DFT-r2SCAN run on Sr2Pd3AsP2 (Immm), neutral As interstitial, 32-atom cell finished: DOS within ~0.4 eV of EF = 0.313 states/eV per atom
HSE12 run on Ta4AlC3 MAX phase finished: DOS within ~0.4 eV of EF = 0.251 states/eV per atom
DFT (LDA) run on Zr4C2NO (R-3m, #166), neutral V_N center, 32 atoms per supercell finished: DOS within ~0.4 eV of EF = 0.296 states/eV per atom
DFT-PBEsol run on B1 ScSe, Zn_Sc center, 1/16 substitution finished: DOS within ~0.4 eV of EF = 0.562 states/eV per atom
mBEEF run on ScZrTe (P4/nmm, #129), In_Sc center, 1/8 substitution finished: DOS within ~0.4 eV of EF = 0.755 states/eV per atom
DFT-PBEsol run on La4Au3Pb (Pmm2, #25) finished: DOS within ~0.4 eV of EF = 0.999 states/eV per atom
DFT-PBEsol run on Pt4Ag2Se7S (C2, #5), dopants on mutually distant sites finished: DOS within ~0.4 eV of EF = 0.449 states/eV per atom, E_int of the pair (< 0 for attraction) = 0.043 eV
DFT-PBEsol run on B2 CoFe, Au_Co center, 1/16 substitution (remark: doubtful) finished: DOS within ~0.4 eV of EF = 0.874 states/eV per atom
r²SCAN+SOC run on Mo2ReS5Te (Cm) finished: DOS within ~0.4 eV of EF = 0.319 states/eV per atom
r²SCAN+SOC run on Hf2S (P63/mmc) finished: DOS within ~0.4 eV of EF = 0.439 states/eV per atom
DFT-HSE06 run on Ga2AlN2As (Pm, #6), neutral As_Ga center (site 1 of 4), 24 atoms per supercell finished: DOS within ~0.4 eV of EF = 0.036 states/eV per atom
mBEEF run on Pt3ZrTeSe7 (P3m1, #156), Br_Se center (site 7 of 7), 1/21 substitution finished: DOS within ~0.4 eV of EF = 0.278 states/eV per atom
BEEF-vdW run on IrPd3 (I4/mmm, #139) finished: DOS within ~0.4 eV of EF = 1.484 states/eV per atom
DFT-r2SCAN run on Hf6ZrNbN8 (P3m1, #156) finished: DOS within ~0.4 eV of EF = 0.246 states/eV per atom
HSEsol run on Mn2Ni3Ge (R-3m, #166) finished: DOS within ~0.4 eV of EF = 0.345 states/eV per atom, spin polarization around the Fermi energy = -26.14 %, maximum spin magnetic moment on a single atom = 4.262 μB
DFT-PBEsol run on D022 NbAl3, Cd_Nb center, with 20% cadmium finished: DOS within ~0.4 eV of EF = 0.344 states/eV per atom
DFT-HSE06 run on Ca5Ag2Cd (Fmmm, #69) finished: DOS within ~0.4 eV of EF = 0.578 states/eV per atom
DFT (LDA) run on Zr3TiO (Pm-3m, #221), neutral V_Ti center, 35 atoms per supercell finished: DOS within ~0.4 eV of EF = 0.979 states/eV per atom
AM05 run on VNi3Se4 (P-43m) finished: DOS within ~0.4 eV of EF = 0.879 states/eV per atom
vdW-DF2 run on Ca2Pd3Au (R-3m), neutral C interstitial, 24-atom cell finished: DOS within ~0.4 eV of EF = 0.384 states/eV per atom
vdW-DF-cx run on TaIr (Pmma, #51), Mo_Ir center (site 2 of 2), 1/12 substitution (remark: doubtful: the cell, or its vacuum, may be too small for this result) finished: DOS within ~0.4 eV of EF = 0.739 states/eV per atom
MVS run on Ru5Si3 (Pbam, #55), Ge_Si center (8-fold site), 1/12 substitution finished: DOS within ~0.4 eV of EF = 0.784 states/eV per atom
DFT-HSE06 run on Ti3InN2 (P63/mmc, #194), neutral V_In center, 48 atoms per supercell finished: DOS within ~0.4 eV of EF = 0.423 states/eV per atom
DFT-r2SCAN run on Zr2Cu2GeSiP2 (P-4m2), neutral Zr interstitial, 32-atom cell finished: DOS within ~0.4 eV of EF = 0.264 states/eV per atom